Ag2CuSnS4 [I-42m] | MS-PBEl (remark: doubtful: it includes the strain energy of another functional's geometry) | ΔH_f: -0.1 eV/atom